Calculated properties

DFT-r2SCAN predicts that Pca2₁ ZrO2 with Mg on 3.12% and W on 3.12% of the cation sites (stress-free, one quasi-random Zr30MgWO64 cell, uniform polarization reversal with oxygen crossing the cation planes, through Pbcm) (remark: the same calculation in r2SCAN+rVV10 missed its lab check; real films switch at far lower fields) has an intrinsic coercive field from the path's steepest slope (forward) of 14.7 MV/cm and an intrinsic coercive field from the path's steepest slope (backward) of 14.7 MV/cm.

DFT-PBEsol predicts that polar orthorhombic (Pca21) HfO2 with Nd on 6.25% of the cation sites and compensating vacancies on 1.56% of the O sites ((111) film at -2% biaxial strain, one quasi-random Hf30Nd2O63 cell, uniform polarization reversal with the polar and spacer layers swapping roles) (remark: the same calculation in r2SCAN+rVV10 missed its lab check; real films switch at far lower fields) has an intrinsic coercive field from the path's steepest slope (forward) of 7.9 MV/cm and an intrinsic coercive field from the path's steepest slope (backward) of 8.5 MV/cm.

DFT (LDA) predicts that polar orthorhombic (Pca21) Hf0.5Zr0.5O2 with Mg on 3.12% of the cation sites and Ta on 6.25% of the cation sites (stress-free, one quasi-random Zr15Hf14Ta2MgO64 cell, uniform polarization reversal with oxygen crossing the cation planes, through Pbcm) (remark: the same calculation in r2SCAN+rVV10 missed its lab check; real films switch at far lower fields) has an intrinsic coercive field from the path's steepest slope (forward) of 15.9 MV/cm and an intrinsic coercive field from the path's steepest slope (backward) of 16.0 MV/cm.

r2SCAN+rVV10 gives polar orthorhombic Hf0.5Zr0.5O2 (space group 29) with cation-site Sr at 3.12% and compensating O vacancies on 1.56% of the O sublattice ((001) film at +3% biaxial strain, one quasi-random Zr16Hf15SrO63 cell, uniform polarization reversal with the polar and spacer layers swapping roles) (remark: this method missed its lab check; the path passes a structure below both polar states; real films switch at far lower fields) an intrinsic coercive field from the path's steepest slope (forward) of 23.5 MV/cm and an intrinsic coercive field from the path's steepest slope (backward) of 20.0 MV/cm.

r2SCAN+rVV10 predicts that wurtzite-type AlN with zinc substituted on 16.7% and hafnium on 16.7% of the cation sites ((0001) film at -3% biaxial strain, one quasi-random Al32Zn8Hf8N48 cell, uniform polarization reversal through the layered hexagonal structure) (remark: this method missed its lab check; real films switch at far lower fields) has an intrinsic coercive field from the path's steepest slope (forward) of 44.7 MV/cm and an intrinsic coercive field from the path's steepest slope (backward) of 45.0 MV/cm.

r2SCAN+rVV10 predicts that polar orthorhombic HfO2 (space group 29) with cation-site Y at 6.25% and compensating O vacancies on 1.56% of the O sublattice ((001) film at 0% biaxial strain, one quasi-random Hf30Y2O63 cell, uniform polarization reversal with oxygen crossing the cation planes, through Pbcm) (remark: this method missed its lab check; real films switch at far lower fields) has an intrinsic coercive field from the path's steepest slope (forward) of 18.8 MV/cm and an intrinsic coercive field from the path's steepest slope (backward) of 18.3 MV/cm.

r2SCAN+rVV10 predicts that Pca2₁ ZrO2 with Mg on 6.25% and Ta on 12.5% of the cation sites (stress-free, one quasi-random Zr26Ta4Mg2O64 cell, uniform polarization reversal through the tetragonal structure) (remark: this method missed its lab check; real films switch at far lower fields) has an intrinsic coercive field from the path's steepest slope (forward) of 8.4 MV/cm and an intrinsic coercive field from the path's steepest slope (backward) of 10.6 MV/cm.